Relaxed structures from a DFT study of Si on Hf's site near the interface of HfO2 on Si(001)

They can include metastable forms and reference structures, such as a clean host or a free molecule. Learned potentials proposed many of the starting structures, and made any amorphous part.

A periodic cell (H8Hf77O180Si209), relaxed in HSE06:
474
Lattice="10.8885 10.8885 0 -10.8885 10.8885 0 -0.3885 -0.5417 31.6355" pbc="T T T"
O -4.312 9.745 0.017
O 1.368 9.42 0.194
Si 0.159 21.363 0.244
O 1.191 4.192 0.331
Si 7.623 8.405 0.346
O 1.225 15.063 0.271
Si -3.236 8.501 0.424
Si 0.149 10.494 0.426
Si 5.325 10.696 0.45
Si 2.368 3.068 0.564
Si -5.306 10.968 0.598
Si 2.391 13.951 0.592
Si -0.002 16.097 0.635
Si 2.444 19.22 0.639
Si -0.039 5.215 0.676
Si 2.387 8.252 0.721
Si 7.434 14.108 0.749
Si -4.995 15.799 0.727
Si 5.832 15.903 0.736
Si -3.319 14.079 0.832
Si 1.183 1.309 1.632
Si 9.336 9.505 1.615
Si 1.21 12.223 1.717
Si -1.531 9.508 1.767
Si -6.912 9.649 1.821
Si 6.514 12.25 1.826
Si -1.603 4.058 1.946
Si 4.004 4.074 1.909
Si 6.701 6.796 1.86
Si -4.199 6.863 1.882
Si 3.925 9.505 1.926
Si 3.974 15.023 1.928
Si 1.168 17.72 1.895
Si 1.138 6.768 1.985
Si -1.522 14.986 2.005
Si -4.171 12.314 2.088
Si -0.176 2.613 3.133
Si 8.025 10.895 3.066
Si 2.616 5.441 3.247
Si 5.304 8.119 3.228
Si -5.616 8.209 3.201
Si -0.239 8.167 3.246
Si 2.547 10.926 3.2
Si -8.343 10.954 3.153
Si -0.132 13.535 3.205
Si 2.588 16.396 3.24
Si -0.246 19.088 3.158
Si -2.853 5.524 3.292
Si -2.766 10.887 3.259
Si 5.219 13.577 3.282
Si -2.822 16.423 3.315
Si -5.642 13.602 3.357
Si 1.202 4.026 4.505
Si 6.686 9.536 4.499
Si 9.346 12.208 4.527
Si 1.228 14.96 4.537
Si 1.166 20.448 4.493
Si 3.925 6.81 4.619
Si -6.967 6.861 4.596
Si -4.211 9.536 4.554
Si 1.172 9.546 4.551
Si -7.021 12.24 4.634
Si -1.458 12.234 4.636
Si 3.879 12.238 4.632
Si -4.238 15.018 4.61
Si 6.627 14.987 4.565
Si -1.488 17.76 4.648
Si -1.51 6.823 4.673
Si -2.885 2.714 5.893
Si -0.121 5.405 5.917
Si -5.62 5.457 5.937
Si -8.369 8.204 5.906
Si 2.538 8.179 5.922
Si 8.001 8.216 5.946
Si -5.6 10.873 5.923
Si 5.307 10.866 5.899
Si 10.704 10.877 5.909
Si -2.87 13.617 5.932
Si -0.121 16.332 5.92
Si 2.523 2.725 5.959
Si 5.282 5.456 5.979
Si -2.901 8.186 5.969
Si -0.139 10.874 5.986
Si 2.545 13.628 5.963
Si 1.162 1.353 7.282
Si -1.514 4.064 7.257
Si 3.906 4.081 7.313
Si -4.255 6.81 7.297
Si 1.21 6.786 7.295
Si 6.648 6.839 7.294
Si -6.978 9.523 7.271
Si -1.529 9.526 7.327
Si 3.931 9.521 7.262
Si 9.362 9.541 7.314
Si -4.246 12.247 7.287
Si 6.645 12.242 7.274
Si 1.202 12.257 7.315
Si -1.503 14.981 7.271
Si 3.918 14.982 7.313
Si 1.212 17.696 7.298
Si -0.178 2.717 8.645
Si -2.869 5.438 8.608
Si -5.636 8.155 8.644
Si 5.267 8.167 8.648
Si -8.341 10.885 8.616
Si 2.58 10.885 8.622
Si 5.286 13.598 8.65
Si -2.866 16.349 8.612
Si 2.56 5.441 8.685
Si -0.169 8.142 8.657
Si -2.898 10.888 8.675
Si 7.994 10.894 8.67
Si -5.612 13.598 8.655
Si -0.165 13.621 8.651
Si 2.562 16.338 8.683
Si -0.173 19.044 8.656
Si -1.526 1.374 10.012
Si -4.222 4.096 9.972
Si 1.181 4.063 10.023
Si -6.953 6.797 10.039
Si -1.529 6.77 10.01
Si 3.94 6.8 10.028
Si -9.678 9.521 9.985
Si -4.287 9.512 10.011
Si 1.223 9.52 9.972
Si 6.609 9.522 10.017
Si -7.001 12.232 9.995
Si 3.904 12.233 10.004
Si -1.521 12.265 10.006
Si -4.227 14.996 9.961
Si 1.189 14.96 10.032
Si -1.528 17.671 10.017
Si -0.139 0.007 11.334
Si -2.869 2.766 11.348
Si -2.941 8.104 11.343
Si -0.125 10.896 11.322
Si -2.872 13.662 11.333
Si 2.542 2.692 11.381
Si -5.581 5.408 11.373
Si -0.166 5.425 11.395
Si 5.306 5.415 11.366
Si 7.947 8.11 11.351
Si -8.332 8.167 11.364
Si 2.566 8.17 11.355
Si -5.663 10.875 11.367
Si 5.236 10.878 11.38
Si 2.55 13.581 11.386
Si -0.166 16.32 11.398
Si -1.53 9.506 12.565
Si 9.347 9.508 12.584
Si -4.305 12.336 12.609
Si 6.585 12.335 12.627
Si 3.938 4.045 12.704
Si 1.248 6.781 12.707
Si 3.944 14.926 12.718
Si 1.241 17.665 12.722
Si 1.19 1.341 12.776
Si -1.524 4.081 12.785
Si -4.259 6.744 12.79
Si 6.626 6.745 12.792
Si -7.008 9.509 12.77
Si 3.887 9.502 12.773
Si 1.199 12.226 12.778
Si -1.525 14.965 12.778
Si -2.898 10.947 13.785
Si 7.969 10.934 13.81
Si -0.195 8.157 13.932
Si -0.206 19.045 13.944
Si 2.647 5.418 14.08
Si -5.672 8.103 14.11
Si 5.213 8.091 14.127
Si -5.619 13.601 14.116
Si -0.131 13.627 14.149
Si 5.283 13.601 14.138
Si 2.641 16.295 14.088
Si -0.129 2.741 14.15
Si -2.894 5.385 14.2
Si -8.352 10.875 14.174
Si 2.556 10.875 14.177
Si -2.896 16.271 14.193
Si -4.213 9.609 15.12
Si 6.653 9.595 15.16
Si -1.665 1.349 15.269
Si -1.646 12.219 15.28
Si -1.417 6.784 15.389
Si -9.775 9.432 15.403
Si 1.131 9.425 15.389
Si -1.428 17.666 15.396
Si 1.306 4.106 15.499
Si -6.932 12.211 15.535
Si 1.304 14.966 15.511
Si -4.297 4.057 15.615
Si -6.969 6.743 15.592
Si 3.924 6.723 15.62
Si 3.981 12.195 15.553
Si -4.296 14.923 15.593
Si 8.095 8.347 16.425
Si -2.777 8.367 16.402
Si -0.536 10.614 16.523
Si 10.313 10.624 16.506
Si 1.987 7.628 16.628
Si 1.979 18.512 16.618
Si 0.334 5.877 16.7
Si -5.351 10.881 16.714
Si 0.332 16.753 16.687
Si 5.553 10.876 16.783
Si -3.217 13.177 16.759
Si 7.677 13.199 16.773
Si 2.91 2.978 16.875
Si 2.927 13.843 16.884
Si 5.144 5.21 17.108
Si 5.114 16.142 17.093
O -1.699 9.51 17.156
O 9.162 9.511 17.161
O -3.904 7.694 17.311
O -4.27 12.001 17.299
O 6.66 11.993 17.297
O 7.004 7.691 17.392
O 3.987 14.97 17.483
O 4.028 4.027 17.57
O -5.916 9.906 17.926
O -0.314 0.452 17.969
H -2.481 2.826 17.954
H 2.192 8.069 18.025
O 5.017 9.936 18.047
O -0.232 11.289 17.994
H -2.521 13.714 17.953
H 2.19 18.934 18.02
O -0.017 5.416 18.209
O -0.035 16.296 18.193
O 2.341 2.32 18.258
O 2.463 13.12 18.281
O 5.732 5.77 18.542
O -5.236 5.87 18.515
Hf -4.912 8.002 19.027
Hf 5.985 7.94 19.104
Hf -1.624 10.198 19.249
Hf 9.238 10.224 19.234
Hf 0.983 1.382 19.42
O -3.136 8.955 19.388
O 7.694 9.016 19.485
O -9.236 10.282 19.451
O 1.731 10.269 19.545
Hf 1.059 12.26 19.458
O 3.891 7.836 19.611
O -7.006 7.87 19.588
Hf -7.241 9.958 19.654
O 5.964 14.188 19.702
O -0.335 2.823 19.769
O -2.316 6.149 19.817
Hf 3.696 9.954 19.768
O -2.774 11.746 19.829
O -0.255 13.705 19.776
O -2.32 17.03 19.837
Hf -0.799 4.848 19.937
O 8.068 11.738 19.907
O -6.582 11.925 19.943
Hf -0.78 15.709 19.924
O -4.916 13.879 19.982
O -0.73 19.591 20.112
O -0.734 8.712 20.229
Hf -6.93 14.037 20.19
O 4.547 11.822 20.258
Hf 4.11 13.996 20.295
O 2.469 4.53 20.472
Hf -4.08 4.982 20.453
O -5.409 9.69 20.547
O 2.569 15.324 20.508
Hf -4.055 15.811 20.479
O -2.377 14.626 20.607
O -0.421 0.35 20.725
O -2.404 3.772 20.653
O 5.454 9.484 20.733
O -0.371 11.229 20.74
Hf -4.633 11.732 20.69
O -4.369 7.15 20.767
O 6.555 7.133 20.867
O 4.805 5.011 21.037
Hf 6.43 11.319 21.02
O -8.805 12.861 21.03
Hf 3.244 6.486 21.098
Hf -2.458 7.834 21.148
O 2.187 12.772 21.064
O 4.846 15.906 21.183
Hf 3.355 17.437 21.151
Hf -2.381 18.698 21.16
Hf -1.722 2.018 21.324
Hf -1.672 12.846 21.332
Hf -10.067 9.489 21.364
O 0.324 5.222 21.527
Hf 0.831 9.519 21.47
O 0.379 16.116 21.472
O 1.483 7.581 21.58
O -8.023 10.081 21.566
O 1.531 18.468 21.579
O 2.926 10.02 21.69
O -3.28 9.851 21.837
O 7.652 9.849 21.988
O -3.596 12.786 22.087
O 7.295 12.709 22.224
O -6.795 13.718 22.225
Hf 1.644 14.619 22.238
Hf 1.614 3.754 22.266
O -6.516 7.663 22.313
O 4.286 13.592 22.308
O -1.786 6.282 22.398
O 4.318 7.441 22.39
O -1.763 17.109 22.393
O -3.971 4.863 22.541
O -5.634 11.284 22.549
O -0.212 13.65 22.513
O -4.007 15.813 22.49
O -0.282 2.76 22.551
Hf -7.655 11.768 22.629
O -0.776 19.456 22.576
O -0.813 8.633 22.725
Hf 5.704 8.727 22.729
Hf -5.177 9.055 22.68
Hf 3.35 11.69 22.737
O 2.985 5.293 22.941
O 3.066 16.188 22.948
Hf 0.119 6.705 23.006
O 5.419 11.002 22.962
Hf 0.135 17.54 22.993
O -10.04 10.52 23.215
O -3.478 7.948 23.254
O 7.523 7.927 23.315
O 0.89 10.437 23.32
O -1.675 11.636 23.292
Hf 5.087 15.274 23.323
Hf -5.86 15.367 23.271
O 9.161 11.577 23.52
O 1.991 2.168 23.617
O 2.059 13.008 23.595
Hf -2.285 9.744 23.657
Hf 8.786 9.606 23.845
Hf -3.101 6.008 24.009
Hf 0.213 12.283 24.037
Hf -4.149 12.362 23.986
O 0.851 15.81 23.998
Hf -3.034 16.852 24.05
Hf 0.151 1.456 24.085
O 0.795 4.982 24.064
Hf 6.935 12.241 24.221
O -7.732 10.526 24.286
O 1.571 7.618 24.368
O -4.236 10.335 24.379
O -4.718 14.175 24.371
O 1.565 18.485 24.372
O -5.211 5.957 24.523
O 5.719 6.01 24.498
O 3.143 10.59 24.5
O 6.205 14.03 24.504
O -5.948 8.56 24.693
O 5.116 8.695 24.692
O -1.028 6.651 24.833
O -1.001 17.389 24.822
Hf 2.603 16.721 24.914
Hf 2.594 5.84 24.972
Hf -9.434 9.564 24.981
O 3.696 14.955 25.125
O 3.67 4.105 25.158
O 7.353 10.31 25.175
O -5.946 12.229 25.202
O -2.421 15.273 25.233
O -2.387 4.477 25.251
Hf 1.501 9.488 25.258
O -0.778 20 25.318
O 0.144 2.849 25.514
O 0.211 13.667 25.487
O -2.055 9.55 25.631
O 5.187 12.112 25.645
O -2.871 12.364 25.628
Hf -6.23 10.304 25.692
Hf -0.435 15.594 25.74
Hf -0.432 4.81 25.781
O 0.621 11.228 25.777
O -10.146 11.306 25.825
O -3.227 18.015 25.841
O -3.347 6.988 25.903
Hf 4.557 10.226 25.914
O 8.14 12.539 25.882
Hf 5.66 7.24 26.133
Hf -5.306 7.284 26.093
O 3.624 6.807 26.442
O -7.254 6.671 26.456
O -8.031 9.346 26.505
Hf -6.607 13.626 26.535
Hf 4.336 13.749 26.544
O 1.335 16.425 26.456
O 1.383 5.597 26.564
Hf -1.584 7.731 26.57
Hf -1.469 18.634 26.735
Hf -3.208 3.39 26.836
O 0.212 8.685 26.762
O 2.884 9.438 26.797
Hf -3.247 14.12 26.753
O -5.111 14.981 26.882
O 5.789 15.121 26.949
O -4.742 9.324 26.956
O 5.771 9.101 27.1
Hf -3.002 10.786 27.091
Hf 0.35 1.874 27.319
Hf 7.737 10.856 27.258
Hf 0.356 12.634 27.322
O -1.213 14.166 27.3
O 2.305 2.671 27.352
O -1.187 3.405 27.366
O 2.412 13.503 27.357
O -1.026 5.991 27.51
O -6.795 11.418 27.511
O -1.031 16.788 27.501
O -4.255 12.486 27.598
O 8.17 8.894 27.805
O -1.194 11.31 27.809
O 9.668 11.261 27.936
O 4.274 11.257 27.966
O 6.87 12.652 27.984
O -0.116 19.646 28.024
Hf 2.31 6.638 28.125
O 6.064 6.635 28.105
Hf 2.288 17.294 28.077
O -5.032 6.933 28.24
O -2.23 8.813 28.195
Hf -8.021 9.835 28.41
O -9.716 10.978 28.648
O 1.295 11.03 28.559
O -3.151 4.43 28.701
O 3.606 5.246 28.725
Hf -0.199 9.697 28.696
O -3.166 15.06 28.665
O 3.6 16.022 28.73
Hf 3.014 9.842 28.841
O -6.338 13.73 28.757
O 4.61 13.815 28.793
Si -0.278 21.056 28.777
Hf -5.126 4.99 28.89
Hf -5.147 15.657 28.853
Hf -0.848 4.635 29.039
O -8.456 8.08 29.031
O 1.527 8.398 28.998
Hf -0.911 15.374 29
O 0.407 2.94 29.11
Hf 6.33 8.454 29.092
Hf -4.324 8.69 29.146
O 6.741 10.489 29.134
O -3.781 10.641 29.095
Hf -5.507 11.739 29.106
O 0.4 13.716 29.095
Hf 2.405 3.579 29.178
O 1.138 5.342 29.176
O 4.279 8.378 29.235
Hf 2.377 14.359 29.201
O 1.1 16.069 29.156
O -6.182 9.66 29.25
Hf 5.446 12.042 29.32
O 10.144 10.228 30.342
O 7.493 7.425 30.45
O -3.378 7.512 30.524
O -0.752 10.17 30.547
O 4.33 10.802 30.68
O -8.251 13.267 30.732
O -5.522 4.888 30.809
O 2.726 13.201 30.786
O -5.482 15.639 30.794
O -1.144 5.115 30.936
H 7.261 13.247 30.907
O -1.165 15.899 30.897
O -5.989 11.5 31.057
H -3.385 13.147 31.056
H 2.645 7.035 31.2
H 2.755 17.914 31.215
O 6.059 9.029 31.596
O 0.977 19.746 31.623
